When Zn substituting for Sn in HfPd9Sn2 (P4/mmm) (1 in 4) is calculated with MACE-MPA-0 (machine-learned potential), the ΔE_sub is 0.6 eV. When Hg-site Cd in Ga2HgS2Se2 (P1, no. 1) (1 in 5) is calculated with HSE06, the calculated widest DOS gap near the Fermi level EF is 2.252 eV and the calculated electronic gap between occupied and empty levels is 2.252 eV. We ran HSE03+SOC on the (110) SnAuMg2 surface (P4/mmm, no. 123) (13.8 Å film) and found that its density of states N(E) averaged over approximately EF ± 0.2 eV is 0.315 states/eV per atom. When a neutral native vanadium interstitial in VNbTa2O10 (Amm2, no. 38) (28-atom cell, from the pure elements) is calculated with OFR2 (remark: doubtful: it includes the strain energy of another functional's geometry), the E_form is -1.2 eV. When Ta2MgSe4 (Pnnm, no. 58) is calculated with r2SCAN, the calculated band gap Eg is 0.5 eV. We ran r2SCAN on Ti2V6C4AsP3 (Cm) and found that its average distance between P and its 6 nearest neighbours is 2.458 Å and its average distance between As and its 6 nearest neighbours is 2.491 Å. When MoMgF5 (C2/c, no. 15) is calculated with GW (G0W0@r²SCAN) (remark: not the ground state), the calculated widest DOS gap near the Fermi level EF is 5.256 eV and the calculated electronic gap between occupied and empty levels is 5.256 eV. We ran PBEsol on the (101) surface of Ni2TlSe2 (I4/mmm) (11.0 Å film) and found that its surface energy is 0.5 J m-2. When ordered LaZr0.75Ti0.25Si (I-42m, no. 121) is calculated with r2SCAN, the volume per atom is 25 Å³/atom. When a neutral native O interstitial in AuMgSe2O6 (P-1, no. 2) (30-atom cell) is calculated with HSE06 (remark: doubtful: the average over energy may be far from the value at the Fermi level itself, and can even change the other way), the density of states N(E) averaged over approximately EF ± 0.4 eV is 0.091 states/eV per atom. We ran LDA on a neutral interstitial Kr atom in TlCaSbCl6 (P312, no. 149) (27-atom cell, from the pure elements) (remark: doubtful: it includes the strain energy of another functional's geometry) and found that its E_form is 0.5 eV. We ran r²SCAN+rVV10 on a neutral Mo antisite on the Te site in ordered MoS1.5Te0.5 (C2/m, no. 12) (24-atom cell) and found that its mean outward relaxation of the nearest neighbours around the defect is -0.056 Å and its largest displacement of a host atom is 0.089 Å.